First-principles data

| Crystal | Space group | Theory | Total-energy difference E − E_Ia-3 [meV atom⁻¹] |
|---|---|---|---|
| In2O3 | Pnma | SevenNet-0 (machine-learned potential) | 208.4 |